Calculated properties

When InAsS (P21/m, #11) (+1.6% uniaxial strain along [100]) is calculated with BEEF-vdW, the E_strained − E_unstrained is 0.208 meV/atom and the uniaxial tensile stress (negative in compression) is 0.213 GPa. We ran PET-OMat-S (machine-learned potential) on Pt3Au6ZnHg2 (Cmm2) (+2% biaxial strain in the (100) plane, other dimensions held) and found that its E_strained − E_unstrained is 10.47 meV/atom and its average in-plane normal stress (+ tensile, − compressive) is 4.449 GPa.